compound & space group & functional & computed largest gap near EF [eV] & computed E_LUMO − E_HOMO [eV] \\
\hline
RbGaP & C2/m & hybrid DFT (HSE06) & 1.034 & 1.034 \\